Computed values

MgZn4Se3Te2 (R3m) by GGA-PBEsol -> electron band mass 0.09 m_e
PbSb<sub>2</sub>O<sub>6</sub> (R-3m, rhombohedral), under an applied pressure of 3 GPa by r²SCAN -> electron band mass 2.81 m_e
monoclinic RbTaO3 (C2/m), +3.6% uniaxial strain along [010] by GGA-PBEsol (remark: doubtful) -> electron band mass 2.65 m_e
famatinite-type Ga<sub>0.75</sub>Al<sub>0.25</sub>As, under uniaxial strain of +1% in the [100] direction by rev-vdW-DF2 -> electron band mass 0.04 m_e
8H-SiC, under uniaxial strain of +1.6% in the [1-100] direction by DFT-LDA -> electron band mass 0.38 m_e; vs observed: unstrained SiC (phase not stated): electron mass = 0.6 m_e (mean value)
Zn2InAl3O8 (R-3m), at 8 GPa by r2SCAN+D3(BJ) -> electron band mass 0.34 m_e
h-BN (P63/mmc), +2% uniaxial strain along [1-100], other dimensions held by DFT-LDA -> electron band mass 0.49 m_e
SnCd<sub>3</sub>Zn<sub>4</sub>O<sub>8</sub> (Cm, monoclinic) by GGA-PBEsol -> electron band mass 0.75 m_e
NaThCuS<sub>3</sub> (Cmcm, orthorhombic) by GGA-PBEsol -> electron band mass 1.08 m_e
ordered MoS<sub>1.75</sub>Se<sub>0.25</sub> (Cm, monoclinic) by PBE+D3(BJ) (remark: doubtful) -> electron band mass 0.57 m_e
alpha-quartz SiO2 (P3221), at 3 GPa by GGA-PBE -> electron band mass 0.49 m_e; vs observed: SiO2 (amorphous): electron mass = 0.5 m_e (film, tunnelling effective mass, thermally grown thin oxide, Fowler-Nordheim tunnelling)
MgGaAlSe<sub>4</sub> (I-4, tetragonal), under an applied pressure of 2 GPa by DFT-LDA -> electron band mass 0.19 m_e
TiSiC<sub>2</sub> (P6<sub>3</sub>mc, hexagonal) by GGA-PBE -> electron band mass 0.36 m_e
GaAl<sub>2</sub>As<sub>3</sub> (Imm2, orthorhombic), under an applied pressure of 6 GPa by GLLB-SC (remark: doubtful) -> electron band mass 0.32 m_e
NaCuCl2 (P3m1) by DFT-LDA -> electron band mass 0.32 m_e
Pb<sub>2</sub>ZrSnO<sub>6</sub> (Cm, monoclinic) by GGA-PBE (remark: doubtful) -> electron band mass 0.47 m_e